DFT results

[r²SCAN] BiInO3 (bismuth indate) in Pnma, point defect Tl_In, doped with 12.5% thallium: calculated width of the largest electronic gap close to EF = 2.478 eV, calculated HOMO-LUMO energy gap ΔEHL = 2.478 eV